We ran r2SCAN+rVV10 on Cs2LiNp2S6 (C2/m, monoclinic) and found that its average net Bader charge per Cs atom is 0.82 e, its average net Bader charge per Li atom is 0.91 e, its average net Bader charge per Np atom is 2.04 e and its average net Bader charge per S atom is -1.10 e.
When NbRu2Ir (P4/mmm, tetragonal) is calculated with r2SCAN (remark: metallic, and in good metals electrons carry most of the heat), the B/G ratio is 1.95, the longitudinal sound velocity v_L is 6.10 km/s, the shear-wave speed c_s is 3.36 km/s, the average speed of sound is 3.75 km/s, the Debye temperature (Θ_D) is 457 K and the minimum lattice contribution to the thermal conductivity is 1.2 W/mK.